compound, symmetry, theory, result, measured
Zn3MnO4, I-42m, r2SCAN+U, D_calc 5.36 g/cc; formation energy with respect to competing phases 22 meV per atom, -
monoclinic AuCuSiSe3, Cc, r2SCAN+rVV10, D_calc 6.67 g/cc; formation energy with respect to competing phases 64 meV per atom; atomisation energy per atom 3.75 eV/atom, -
tetragonal lithium tellurate, P4122, r2SCAN meta-GGA, D_calc 4.51 g/cc; formation energy with respect to competing phases -51 meV per atom; atomisation energy per atom 4.08 eV/atom, "density = 4.48 g/cm³ (tetragonal, distorted inverse spinel, measured density)"
Ca3AlGeTe2, R3m, r2SCAN+rVV10, D_calc 4.03 g/cc; formation energy with respect to competing phases 74 meV per atom; atomisation energy per atom 4.05 eV/atom; electronic density of states at the Fermi level N(EF) 0.17 per eV per atom, -
HfSn3O8, P2/m, r2SCAN meta-GGA, D_calc 7.50 g/cc; formation energy with respect to competing phases 13 meV per atom; atomisation energy per atom 5.56 eV/atom, -
Pt2Au4In, I4/mmm, r2SCAN meta-GGA, D_calc 17.84 g/cc; formation energy with respect to competing phases 65 meV per atom; atomisation energy per atom 4.05 eV/atom; electronic density of states at the Fermi level N(EF) 0.25 per eV per atom, -
Ti3Sn7O20, Cmmm, r2SCAN meta-GGA, D_calc 6.18 g/cc; formation energy with respect to competing phases 30 meV per atom; atomisation energy per atom 5.37 eV/atom, -
triclinic cobalt(II) pyrovanadate, P-1, r2SCAN+U, D_calc 4.14 g/cc; formation energy with respect to competing phases 22 meV per atom, -